Task: estimate the PBEsol on HSE06 geometries result for N on O's site next to interstitial F in monoclinic ZrO2 in P21/c (charge -1, spin 1/2, on the O site with 3 Zr at a mean 2.09 Å, about C1 symmetry, nucleus: Zr with 6 O at 2.07 to 2.35 Å, 1 N at 2.13 Å and 1 F at 2.54 Å, 2.13 Å from the atom with the most spin) (remark: this charge is never the stable one; the isotropic part lacks core polarization).
Answer: b(⁹¹Zr) (axial hf coupling, A∥ = a + 2b) -1.95 MHz